DFT results

## CrSiTe3 (R-3), sheet, 2 layers
r2SCAN+D3(BJ) results
ionization potential (IP): 5.20 eV

## (001) Al2 O6 Pb1 Ti1 surface (C2/c, No. 15), 5.5 Å film
HSEsol+SOC results
ionization potential (IP): 6.98 eV

## (11-20) Ge1 Sn4 Te5 surface (R-3m, No. 166), 4.4 Å film
HSE results
ionization potential (IP): 4.63 eV

## LiFeSn2O6 (C2/c), (001) surface, 5.5 Å film
r2SCAN+rVV10 results
remark: not the ground state
ionization potential (IP): 6.68 eV

## MgBiO3 (R-3), (11-20) surface, 5.6 Å film
HSE results
ionization potential (IP): 7.52 eV

## (001) As1 Au1 Bi1 surface (P2<sub>1</sub>3, No. 198), 6.6 Å film
GGA-PBEsol results
ionization potential (IP): 4.64 eV

## Bi1 H1 O6 Se2, neutral vacancy on the oxygen sublattice (V<sub>O</sub>) (site 4 of 6) in a sheet, 30-atom cell
r2SCAN+D3(BJ) results
remark: doubtful
ionization potential (IP): 5.16 eV

## (11-20) H1 Lu1 Te1 surface (P-6m2, No. 187), 9.6 Å film
HSE results
ionization potential (IP): 5.23 eV

## (110) Ga1 S8 Ti2 V2 surface (Imm2, No. 44), 4.8 Å film
r²SCAN results
ionization potential (IP): 5.43 eV

## Si2Se, neutral Si-on-Se antisite in a sheet, 24-atom cell
r²SCAN results
ionization potential (IP): 5.12 eV

## (100) La1 Te4 Tl5 surface (C2/m, No. 12), 9.9 Å film
r²SCAN results
ionization potential (IP): 4.24 eV

## (010) H1 K1 O1 surface (P2<sub>1</sub>/c, No. 14), 5.9 Å film
optB88-vdW results
ionization potential (IP): 3.76 eV

## (010) Ca1 P4 Sr2 surface (Fdd2, No. 43), 12.8 Å film
SCAN results
ionization potential (IP): 3.41 eV

## Cs2SrSn2S4 (C2/m), (110) surface, 7.9 Å film
rSCAN results
ionization potential (IP): 4.05 eV

## Al1 P1 Se3 (R3, No. 146), two-dimensional structure, 1 layer
rVV10 results
remark: doubtful
ionization potential (IP): 4.87 eV

## (100) Al1 In1 Se2 surface (P-1, No. 2), 14.8 Å film
GGA-PBEsol results
ionization potential (IP): 4.91 eV